ThCr2Si2-type BaCo2As2 [I4/mmm], (001) surface, no spin
functional: r2SCAN meta-GGA
work function: 1.79 eV

hexagonal RePd(11-20) surface [P-6m2, no. 187]
functional: r2SCAN+rVV10
work function: 4.65 eV

cubic LaRh2In(1 1 0) surface [Fm-3m, no. 225]
functional: DFT (PBE)
work function: 3.34 eV

orthorhombic LaPd2Ge(1 0 0) surface [Pnma, no. 62]
functional: r2SCAN+rVV10
work function: 2.75 eV